DFT results

We ran r2SCAN meta-GGA on Mg on Ti's site next to interstitial H in tetragonal SrTiO3 (I4/mcm) (charge -1, atom: Sr with 1 H at 2.43 Å and 12 O at 2.57 to 3.00 Å, 2.4 Å from the defect) and found that its Bader charge of Sr (ground state) is 1.61 e and its change in the Bader charge of Sr (from the perfect crystal) is -0.02 e.